{"compound": "FeCoPI", "system": "2D slab, ε_biax = +2% in plane", "method": "rSCAN", "electronic DOS in a window of about ±0.2 eV centered on the Fermi energy [states/eV per atom]": 0.654}
{"compound": "CoPb2", "space_group": "C2/m", "method": "optB86b-vdW", "electronic DOS in a window of about ±0.2 eV centered on the Fermi energy [states/eV per atom]": 0.789, "spin polarisation near the Fermi level [%]": -34.18, "largest atomic spin magnetic moment [μ_B]": 0.982}
{"compound": "Mn3CoNi4", "space_group": "#123", "system": "-3% equibiaxial strain in (001)", "method": "TASK", "electronic DOS in a window of about ±0.2 eV centered on the Fermi energy [states/eV per atom]": 0.530, "spin polarisation near the Fermi level [%]": -49.16, "largest atomic spin magnetic moment [μ_B]": 3.630}
{"compound": "MnFeRhGe", "space_group": "F-43m", "method": "LDA", "electronic DOS in a window of about ±0.2 eV centered on the Fermi energy [states/eV per atom]": 0.653, "⟨vF⟩ [10⁵ m/s]": 1.749, "spin polarisation near the Fermi level [%]": 91.17, "largest atomic spin magnetic moment [μ_B]": 2.845, "MAE (positive for easy axis) [meV per atom]": 0.000, "magnetocrystalline anisotropy energy per unit volume (positive values favor an easy axis) [MJ/m³]": 0.000}
{"compound": "YHfN2", "space_group": "#166", "method": "PBEsol", "electronic DOS in a window of about ±0.2 eV centered on the Fermi energy [states/eV per atom]": 0.216, "⟨vF⟩ [10⁵ m/s]": 8.999}
{"compound": "BaCa3Sn2Sb4", "space_group": "C2", "system": "at 2 GPa", "method": "HSE06", "electronic DOS in a window of about ±0.2 eV centered on the Fermi energy [states/eV per atom]": 0.263}
{"compound": "MgZr4N5", "space_group": "#71", "method": "BEEF-vdW", "electronic DOS in a window of about ±0.2 eV centered on the Fermi energy [states/eV per atom]": 0.258}
{"compound": "In2AlAs3", "space_group": "#139", "method": "rev-vdW-DF2", "electronic DOS in a window of about ±0.2 eV centered on the Fermi energy [states/eV per atom]": 0.512}
{"compound": "Rh2CoPtAl4", "space_group": "#166", "system": "-1% equibiaxial strain in (0001)", "method": "HISS", "electronic DOS in a window of about ±0.2 eV centered on the Fermi energy [states/eV per atom]": 0.130, "spin polarisation near the Fermi level [%]": 28.31, "largest atomic spin magnetic moment [μ_B]": 1.669}
{"compound": "FeRuPt4Ni4", "space_group": "#99", "method": "WC", "electronic DOS in a window of about ±0.2 eV centered on the Fermi energy [states/eV per atom]": 1.421, "spin polarisation near the Fermi level [%]": -40.29, "largest atomic spin magnetic moment [μ_B]": 2.816}
{"compound": "AuNi2InSn4", "space_group": "P-3m1", "system": "+1% biaxial strain in the (11-20) plane", "method": "HSE06", "electronic DOS in a window of about ±0.2 eV centered on the Fermi energy [states/eV per atom]": 0.364, "strain energy Es [meV per atom]": 2.197, "half-trace of the in-plane stress tensor (compression negative) [GPa]": 1.551}
{"compound": "B2 RuAl", "space_group": "Pm-3m", "system": "+4.5% shear strain between [001] and [110]", "method": "AM05", "electronic DOS in a window of about ±0.2 eV centered on the Fermi energy [states/eV per atom]": 0.768, "⟨vF⟩ [10⁵ m/s]": 5.675, "strain energy Es [meV per atom]": 11.97, "tangential stress [GPa]": 6.513}
{"compound": "LaAg3Al2", "space_group": "#191", "method": "vdW-DF-cx", "electronic DOS in a window of about ±0.2 eV centered on the Fermi energy [states/eV per atom]": 0.536}
{"compound": "Ti4AuTl3", "space_group": "#123", "method": "HISS+SOC", "electronic DOS in a window of about ±0.2 eV centered on the Fermi energy [states/eV per atom]": 0.621}
{"compound": "Bi2Te3-type indium(III) telluride", "space_group": "#166", "method": "PBEsol+D3(BJ)", "electronic DOS in a window of about ±0.2 eV centered on the Fermi energy [states/eV per atom]": 0.307}
{"compound": "L12 TiPd3", "space_group": "Pm-3m", "method": "r2SCAN+rVV10", "electronic DOS in a window of about ±0.2 eV centered on the Fermi energy [states/eV per atom]": 0.486, "⟨vF⟩ [10⁵ m/s]": 2.306}